First-principles data

Formula & Space group & System & Functional & Remark & Result \\
\hline
GaAs (F-43m) at a substitutional Si doping level of 8.1×10²⁰ cm⁻³ (Ga-site dopant fraction x = 3.7%) & - & periodically doped with neutral impurities, r2SCAN cell parameters from before doping, excluding SOC & LAK on r2SCAN geometries & not checked against measurements; the sampled k-points may miss some valleys & Fermi level position above the CBM 0.648 eV \\
single gas-phase pair of neutral Mo and Tc atoms & - & ΔE = E$_{pair}$ − ΣE_atom, lowest electronic state identified & scalar-relativistic ωB97M-V & not checked against measurements & interaction energy at a separation of 0.7 Å 877.9 eV; interaction energy at a separation of 0.8 Å 519.4 eV; interaction energy at a separation of 0.9 Å 302.6 eV; interaction energy at a separation of 1 Å 176.7 eV; interaction energy at a separation of 1.1 Å 103.4 eV; interaction energy at a separation of 1.2 Å 59.77 eV \\
gas-phase reaction SF4 → SF3 + F & - & - & a collision-limit estimate on PBE0-D3(BJ) & not checked against measurements & log10 of an upper bound on the high-pressure rate constant in s⁻¹ at 200 °C -23.5; log10 of an upper bound on the high-pressure rate constant in s⁻¹ at 300 °C -16.2; log10 of an upper bound on the high-pressure rate constant in s⁻¹ at 400 °C -11.1 \\
Te(iPr)2 adsorbed on hydroxylated α-Al2O3(0001), with 15.3 bridging OH per nm² & - & non-dissociative adsorption, θ = 0.73 nm⁻² & r2SCAN+rVV10 & - & distortion energy of the surface on adsorption 0.05 eV; adsorbate contribution to the deformation energy 0.02 eV; interaction energy of the deformed adsorbate and surface -0.83 eV; nonlocal dispersion component of E$_{ads}$ -0.45 eV \\
2D GeS (monolayer, SnS prototype) & - & at +2% strain along the armchair axis with the other axis held, in a form with no polar shift, on the polar form's lattice & HSE06 on r2SCAN+rVV10 geometries & not checked against measurements & energy difference ΔE relative to the polar phase 942.16 meV per 4-atom cell \\
H-covered Si(100) at 3.4 H atoms/nm², starting from the clean p(2×2) buckled-dimer surface & - & A = 1.18 nm² per surface cell & HSE06//r2SCAN+rVV10 & r2SCAN+rVV10 missed its lab check on level shifts & valence band maximum of the slab relative to vacuum -5.33 eV; CBM of the slab vs. vacuum -4.24 eV \\
CHC adlayer on the Si-terminated IrSi(011) surface (axes b < a < c) & - & lateral cell area: 1.57 nm² & RPBE//rev-vdW-DF2 & not checked against measurements; the surface itself rearranges; lies above a mixture of thinner and denser layers in rev-vdW-DF2 & integral formation energy per adsorbate at 6.4 nm⁻², CH$_4$(g)/H$_2$(g) references 4.15 eV; integral formation energy per adsorbate at 11.4 nm⁻², CH$_4$(g)/H$_2$(g) references 4.61 eV \\
bare W(110) slab & - & reaction SiMe(NMe2)3 → C7H20N3Si* + H* (by C-H scission; SiMe(NMe2)3 = tris(dimethylamino)(methyl)silane), surface cell area 1.13 nm², p = 10 Pa & transition-state theory on optB88-vdW//r2SCAN+rVV10 & r2SCAN+rVV10 missed its lab check on sticking probabilities; a lower path may exist; assumes that the H is carried off; with estimated vibrations & base-10 logarithm of the per-site net rate in s⁻¹ at 150 °C, assuming no competing reactions 4.3; base-10 logarithm of the per-site net rate in s⁻¹ at 250 °C, assuming no competing reactions 4.2; base-10 logarithm of the per-site net rate in s⁻¹ at 350 °C, assuming no competing reactions 3.8; base-10 logarithm of the per-site net rate in s⁻¹ at 450 °C, assuming no competing reactions 2.7 \\
the reaction SiIN(C(CH3)(NCH3))(CH3)* → SiN(C(CH3)(NCH3))(CH3)* + I* on Sc/Si-terminated ScSi(010) (axes c < a < b) & - & - & harmonic transition-state theory on rev-vdW-DF2 & this method missed its lab check on barriers; the program warned about an electronic state; the barrier may be far too high, as the path may not begin at the reactant's lowest pose & log10 of the forward rate constant in s⁻¹ at 200 °C -0.2; log10 of the forward rate constant in s⁻¹ at 300 °C 2.0; log10 of the forward rate constant in s⁻¹ at 400 °C 3.5; log10 of the reverse rate constant in s⁻¹ at 300 °C, per site at unit coverages -9.6 \\
(2×2)-O_hcp/Ru(0001) at θ_O = 0.25 & - & Si atom (bonded to 4 C) of intact adsorbed SiMe4, adsorption density 0.99 nm⁻² & PBEsol ΔSCF on r2SCAN+rVV10 geometries & its lab check passed, but had no case like this; the hole is probably overscreened in this small cell & Si 2p3/2 BE (vs. E$_F$, one-point calibration to experiment) 99.94 eV \\
β-Si3N4 & P63/m & Al on Si's site next to interstitial H, charge -1, spin 1/2, about Cs symmetry, nucleus: Al with 4 N at 1.83 to 1.84 Å, part of the defect, 2.59 Å from the atom with the most spin & PBEsol on HSE06 geometries & this charge is never the stable one; the isotropic part lacks core polarization & ²⁷Al Fermi contact coupling A$_{iso}$ -0.39 MHz; ²⁷Al anisotropic hyperfine constant b (A∥ = a + 2b) 0.58 MHz \\
antimony-doped Si$_3$Ge (P-4m2) containing 7.5×10²⁰ cm⁻³ of substitutional Sb_Si (2.08% of that sublattice) & - & ordered alloy, periodic array of neutral dopants, site beside 2 Si and 2 Ge, at the undoped r2SCAN lattice, site symmetry mm2, no spin-orbit coupling & DFT (r2SCAN) & the same calculation in HSE06 missed its lab check; another form is close in energy, and other methods may prefer it; the sampled k-points may miss some valleys & E$_F$ − E$_V$ 0.936 eV; electron conductivity effective mass 0.446 mₑ; unscreened plasma frequency 1.53 eV \\
4H-SiC & P6$_3$mc & complex of N on the C site and the H interstitial, at the k site of C, total magnetic moment 1 μ_B for q = +1 and 0 μ_B for q = 0 & DFT (r2SCAN) & one charge is never the lowest (negative U); such values missed their lab check & E$_{rel}$ (q = +1, from the q = 0 geometry) 0.42 eV; S (q = +1, from the q = 0 geometry) 6.5; effective mode energy in charge state +1, one-dimensional +1/0 configuration coordinate 57 meV; E$_{rel}$ (q = 0, from the q = +1 geometry) 0.74 eV; S (q = 0, from the q = +1 geometry) 9.8; effective mode energy in charge state 0, one-dimensional +1/0 configuration coordinate 72 meV \\
cubic GaSb & - & La on the Ga site & r2SCAN+rVV10 & - & d$_{min}$(La–Sb), q = +2 3.08 Å; off-center displacement of La (charge state +2) 1.36 Å; d$_{min}$(La–Sb), q = 0 2.96 Å; off-center displacement of La (charge state 0) 1.76 Å \\
hydroxylated m-HfO$_2$(-111) slab with 2.3 singly coordinated and 2.3 bridge-bonded OH groups per nm² of surface & - & C atom (bonded to 3 H and Si; one of 3 alike) of intact adsorbed SiHMe3, adsorption density 0.76 nm⁻² & HSE06 ΔSCF on r2SCAN+rVV10 geometries & not checked against measurements & core-level C 1s binding-energy shift (relative to C bonded to 3 H and Si in gaseous SiHMe3) -0.31 eV \\
single gas-phase pair of neutral Se and Ru atoms & - & minimum-energy electronic state among those found & scalar-relativistic r2SCAN & - & energy of the HOMO with the atoms 0.7 Å apart -4.73 eV; energy of the HOMO with the atoms 0.8 Å apart -4.80 eV; energy of the HOMO with the atoms 0.9 Å apart -4.73 eV; energy of the HOMO with the atoms 1 Å apart -4.65 eV; energy of the HOMO with the atoms 1.1 Å apart -4.21 eV; energy of the HOMO with the atoms 1.2 Å apart -3.96 eV \\
TiAl & P4/mmm & slip by 1/2[1-10] on the (111) plane, ε$_{xx}$ = ε$_{yy}$ = −2%, with x and y in the plane & DFT (r2SCAN) & not checked against measurements; a lower, probably false magnetic state was set aside & unstable SFE with out-of-plane relaxation only 969 mJ/m²; u$_{max}$/u$_{slip}$ on the γ-line, with relaxation only perpendicular to the slip plane 0.5 \\
gas-phase reaction S(OEt)2 → SH(OEt) + MeCHO & - & - & ωB97M(2)//PBE0-D3(BJ) & not checked against measurements & ΔH(298 K) of reaction 17.9 kJ mol⁻¹ \\
the third transition state in the aqueous cleavage of the In-O bond of In(OH)2(H2O)-OIn(OH)2(H2O) (a cluster model of In2O3) by H2O2 (keeping its O-O bond) & - & 3 further explicit waters, etchant at 1 mol/L, a path on which the metal first binds the new group; at this point: In-O breaks & B3LYP-D4/C-PCM & - & d(In–O) for the bond to the leaving group 2.988 Å; imaginary frequency (absolute value) 88 cm-1 \\
anatase TiO2 & - & (112) film at 0% biaxial strain, space group I41/amd, the ideal anatase cell's axes a ≤ b & DFT (LDA) & the same calculation in PBEsol on the r2SCAN+rVV10 structure missed its lab check & ε$_∞$ along a 6.90; b-axis optical permittivity 6.90; electronic (ion-clamped) permittivity along c 6.29 \\
monoclinic (P21/c) ZrO2 & - & clamped to the polar phase's (011) plane at -2% biaxial strain, in its own lowest orientation & DFT (LDA) & not checked against measurements & minimum pseudocubic lattice parameter 5.109 Å; second-longest pseudocubic lattice parameter 5.115 Å; maximum pseudocubic lattice parameter 5.348 Å \\
H:GaP(001)-2×2 & - & reaction GaCH3(g) + H* → GaH(CH3)* (insertion in a surface bond) at a surface P atom, dimers with one H each, 1.18 nm² simulation cell & r2SCAN+rVV10 & - & R(Ga-P) in the transition-state geometry, new bond 3.24 Å; R(Ga-H) in the transition-state geometry, new bond 1.75 Å; R(P-H) in the transition-state geometry, bond broken 1.73 Å; lower-bound estimate of the transition structure's imaginary frequency 462 cm-1 \\
aqueous Si-O scission with OH⁻ as the etching species (Si(OSiH$_3$)(OH)$_2$-OSiH$_3$ cluster for SiO$_2$) & - & 3 extra explicit H2O, [etchant] = 1 M, associative pathway & ωB97M-V/SMD//B3LYP-D4 & this method missed its lab check & free energy of activation ΔG$_{act}$ (25 °C, max. rise from reactants or any prior minimum) 53.6 kJ mol⁻¹; base-10 logarithm of the per-bond Eyring rate in s⁻¹ at 25 °C and an etchant concentration of 1 mol L⁻¹ 3.4; log_10 of the per-bond second-order Eyring rate constant (M⁻¹ s⁻¹) at 25 °C in the dilute limit 6.0 \\
dissociative ionization of gas-phase CHBrI by electron impact to give CBrI⁺ + H + 2e⁻ & - & - & B2GP-PLYP-D3(BJ)//ωB97X-D3(BJ) & not checked against measurements & 0 K thermochemical threshold energy 12.10 eV \\
H interstitial in 3:1:2 (In:Ga:Zn) amorphous In-Ga-Zn oxide & - & 168-atom cell, configuration 7 & HSE06 + transition-state theory with r2SCAN prefactors & a learned potential made the glass; the activation energy is too high, to judge by measurements & Arrhenius activation energy of the defect diffusivity (q = +1, 100–400 °C) 1.38 eV; common logarithm of the pre-exponential diffusion constant D₀ in cm² s⁻¹, charge state +1, 100 to 400 °C -0.5 \\
a-SiO$_2$ & - & one CO2 molecule & r2SCAN on r2SCAN+rVV10 geometries & not checked against measurements; a learned potential made the glass & incorporation energy at the lowest-energy site (relative to the isolated gas species, negative if bound, median of 5 supercells) -0.17 eV \\
free-standing (111) slab of monoclinic (P21/c) Hf$_{0.5}$Zr$_{0.5}$O$_2$ with 5 cation layers & - & Hf/Zr alternating plane by plane, ε$_{xx}$ = ε$_{yy}$ = +1.5%, unpassivated & r2SCAN+rVV10 & not checked against measurements & interlayer spacing between cation layers 1 and 2 (numbered from the surface, averaged over both faces) 2.779 Å; interlayer spacing between cation layers 2 and 3 (numbered from the surface, averaged over both faces) 2.794 Å \\
amorphous InGaZnO4 of low density (5.53 g/cm³) & - & O atom (bonded to 2 In and 1 Ga; 3.03 Å from the defect) at an O vacancy holding two H (charge +2; as one H on metal and a hydroxyl; the missing O was bonded to 2 In, 1 Ga and 1 Zn; nearest metals Ga at 1.7 Å, Zn at 2.0 Å, In at 2.6 Å, In at 2.9 Å and Ga at 3.1 Å) & LAK on r2SCAN geometries & such values missed their lab check; a learned potential made the glass & ¹⁷O C_Q 3.01 MHz \\
polar orthorhombic (Pca21) HfO2 with Gd on 6.25% of the cation sites, Ti on 3.12% of the cation sites and compensating vacancies on 1.56% of the O sites & - & stress-free, one quasi-random Hf29Gd2TiO63 cell, uniform polarization reversal through the tetragonal structure & DFT (r2SCAN) & the same calculation in r2SCAN+rVV10 missed its lab check; the tetragonal structure is distorted; real films switch at far lower fields & intrinsic coercive field from max. dE/dP along the path, forward switching 13.2 MV/cm; E$_c$ (intrinsic, max. path slope, backward) 16.1 MV/cm \\
Au & Fm-3m & r2SCAN structure & r2SCAN+SOC + Boltzmann transport with a constant mean free path & the same calculation in r2SCAN missed its lab check & apparent charge-carrier density from the modulus of the mean Hall constant at 295 K 9.45 ×10²² cm⁻³; carrier Hall mobility normalised to a mean free path of 1 nm at 295 K 0.774 cm²/Vs \\
vacancy-compensated Mg-doped Hf$_{0.5}$Zr$_{0.5}$O$_2$ in the antipolar Pbca structure, 3.12% Mg on cation sites, 1.56% V_O on O sites & - & in-plane cell vectors of the polar phase's (111) plane scaled by +2% biaxial strain, own orientation of lowest energy, one special quasi-random Zr$_{16}$Hf$_{15}$MgO$_{63}$ cell & DFT (r2SCAN) & not checked against measurements & energy above the polar Pca2_1 film 2.9 meV per formula unit \\
vacancy-compensated Ga-doped Hf$_{0.5}$Zr$_{0.5}$O$_2$ in the antipolar Pbca structure, 6.25% Ga on cation sites, 1.56% V_O on O sites & - & in-plane cell vectors of the polar phase's (001) plane scaled by +3% biaxial strain, own orientation of lowest energy, one special quasi-random Hf$_{15}$Zr$_{15}$Ga$_2$O$_{63}$ cell & HSE06 on r2SCAN+rVV10 geometries & not checked against measurements & ΔE relative to the m-phase film 124.9 meV per formula unit \\